a-In-Ga-O (cation ratio In:Ga = 3:1), O atom (bonded to 3 In and 1 Ga; to 4 In without the defect; 3.00 Å from the defect) at an O vacancy holding one H (charge -1; as H on metal; the missing O was bonded to 3 In and 1 Ga; nearest metals In at 2.0 Å, Ga at 2.1 Å, In at 2.5 Å, In at 3.3 Å and In at 3.6 Å) by DFT-r2SCAN (remark: not checked against measurements; a learned potential made the glass; it may ionize in a larger cell; metals trap two of the electrons, and in HSE06 such forms are almost never as stable as charge +1; includes a lasting rearrangement of the glass; without the cell's charged background, about 0.2 eV higher per unit of positive charge; with the core hole its sign may differ) -> initial-state O 1s core-level binding energy shift relative to the O average in the defect-free film 0.12 eV, initial-state contribution to the O 1s binding energy shift, referenced to the same atom with no defect present 0.07 eV
amorphous InGaZnO_x (In/Ga/Zn molar ratio 1/1/4), O atom (bonded to 1 In, 1 Ga and 1 Zn; 2.91 Å from the defect) at interstitial H (charge -1; as H on metal; nearest metals Ga at 1.5 Å, Ga at 2.3 Å, Zn at 2.5 Å, Zn at 3.0 Å and Ga at 3.1 Å) by DFT-r2SCAN (remark: not checked against measurements; a learned potential made the glass; usually not the lowest form at this charge; without the cell's charged background, about 0.2 eV higher per unit of positive charge; with the core hole its sign may differ) -> initial-state O 1s core-level binding energy shift relative to the O average in the defect-free film -0.05 eV, initial-state contribution to the O 1s binding energy shift, referenced to the same atom with no defect present -0.02 eV
amorphous Ga-Zn oxide (Ga:Zn = 5:1), O atom (bonded to 3 Ga; 3.42 Å from the defect) (the lower in shift of 2 such) at an O vacancy holding one H (charge +1; as H on metal; the missing O was bonded to 2 Ga and 1 Zn; nearest metals Ga at 1.9 Å, Ga at 2.0 Å, Ga at 3.2 Å, Ga at 3.3 Å and Zn at 3.5 Å) by DFT-r2SCAN (remark: not checked against measurements; a learned potential made the glass; without the cell's charged background, about 0.2 eV higher per unit of positive charge; with the core hole its sign may differ) -> initial-state O 1s core-level binding energy shift relative to the O average in the defect-free film -0.17 eV, initial-state contribution to the O 1s binding energy shift, referenced to the same atom with no defect present -0.05 eV
amorphous InGaZnO_x (In/Ga/Zn molar ratio 3/1/2), O atom (bonded to 1 In, 1 Ga and 1 Zn; 3.96 Å from the defect) at interstitial H (charge +1; as a hydroxyl; nearest metals Ga at 2.7 Å, In at 2.8 Å, In at 2.8 Å, In at 2.8 Å and Zn at 2.9 Å) by DFT-r2SCAN (remark: not checked against measurements; a learned potential made the glass; includes a lasting rearrangement of the glass; without the cell's charged background, about 0.2 eV higher per unit of positive charge; with the core hole its sign may differ) -> initial-state O 1s core-level binding energy shift relative to the O average in the defect-free film -0.35 eV, initial-state contribution to the O 1s binding energy shift, referenced to the same atom with no defect present -0.17 eV
low-density a-InGaZnO$_{4}$ (ρ = 5.24 g/cm³), O atom (bonded to 1 In, 1 Ga and 1 Zn; 3.01 Å from the defect) at an O vacancy holding two H (charge 0; as two H on metals; the missing O was bonded to 2 In and 1 Ga; nearest metals Ga at 1.8 Å, In at 2.3 Å, In at 2.4 Å, Ga at 3.2 Å and Ga at 3.4 Å) by DFT-r2SCAN (remark: not checked against measurements; a learned potential made the glass; with the core hole its sign may differ) -> initial-state O 1s core-level binding energy shift relative to the O average in the defect-free film 0.35 eV, initial-state contribution to the O 1s binding energy shift, referenced to the same atom with no defect present 0.48 eV
amorphous InGaZnO_x (In/Ga/Zn molar ratio 5/1/3), O atom (bonded to 2 Ga and 2 Zn; 3.91 Å from the defect) at an O vacancy (charge +2; the missing O was bonded to 1 Ga and 2 Zn; nearest metals Zn at 2.4 Å, Zn at 2.5 Å, Ga at 2.7 Å, In at 2.9 Å and Ga at 3.4 Å) by DFT-r2SCAN (remark: not checked against measurements; a learned potential made the glass; without the cell's charged background, about 0.2 eV higher per unit of positive charge; with the core hole its sign may differ) -> initial-state O 1s core-level binding energy shift relative to the O average in the defect-free film 0.64 eV, initial-state contribution to the O 1s binding energy shift, referenced to the same atom with no defect present -0.11 eV
amorphous InGaZnO_x (In/Ga/Zn molar ratio 2/1/1), O atom (bonded to 3 In; 3.89 Å from the defect) at interstitial H (charge +1; as a hydroxyl; nearest metals Ga at 2.4 Å, In at 2.7 Å, In at 2.8 Å, Ga at 2.9 Å and Zn at 3.0 Å) by DFT-r2SCAN (remark: not checked against measurements; a learned potential made the glass; without the cell's charged background, about 0.2 eV higher per unit of positive charge; with the core hole its sign may differ) -> initial-state O 1s core-level binding energy shift relative to the O average in the defect-free film 0.04 eV, initial-state contribution to the O 1s binding energy shift, referenced to the same atom with no defect present 0.23 eV
a-In-Zn-O (cation ratio In:Zn = 1:3), O atom (of a hydroxyl; neighbours Zn at 1.96 Å (which has 4 O), Zn at 2.06 Å (4 O), In at 2.27 Å (6 O); H at 1.007 Å; 1.01 Å from the defect) at interstitial H (charge -1; as a hydroxyl; nearest metals In at 2.3 Å, Zn at 2.4 Å, Zn at 2.6 Å, In at 2.7 Å and Zn at 2.7 Å) by DFT-r2SCAN (remark: not checked against measurements; a learned potential made the glass; it may ionize in a larger cell; metals trap two of the electrons, and in HSE06 such forms are almost never as stable as charge +1; without the cell's charged background, about 0.2 eV higher per unit of positive charge; with the core hole its sign may differ) -> initial-state O 1s core-level binding energy shift relative to the O average in the defect-free film 1.14 eV, initial-state contribution to the O 1s binding energy shift, referenced to the same atom with no defect present 1.68 eV